Simulation summary

gaseous TaOF, name: fluorooxotantalum | r²SCAN-D4//ωB97X-D3(BJ) | ΔE_elec(triplet − singlet): 0.13 eV
gaseous IrOF4⁺, singlet, cation of: tetrafluorooxoiridium | B2GP-PLYP-D3(BJ)//ωB97X-D3(BJ) | ΔE_elec(triplet − singlet): 1.03 eV